First-principles data

compound	system	theory	result
dissociation of adsorbed HCOOH into adsorbed COOH and H on the Rh(111) surface precovered with 1.9 MeCp ligands per nm²	slab cell with a surface area of 1.57 nm²	rev-vdW-DF2	length of the breaking C-H bond in the transition state 1.20 Å; modulus of the imaginary harmonic frequency of the transition structure on a rigid slab 195 cm⁻¹; q_Bader(ads) at the TS -0.33 e; zero-point energy correction to the forward activation energy -0.06 eV
conversion of surface-bound cyclo[C(CH2)CCCHCH(O)] to cyclo[C(CH)CCCHCH(O)] by O adatoms, with OH* as co-product, on Ir(100)	-	rev-vdW-DF2	length of the breaking C-H bond in the transition state 1.43 Å; H-O bond length in the transition state (forming bond) 1.22 Å; modulus of the imaginary harmonic frequency of the transition structure on a rigid slab 1484 cm⁻¹; q_Bader(ads) at the TS -1.62 e; zero-point energy correction to the forward activation energy -0.13 eV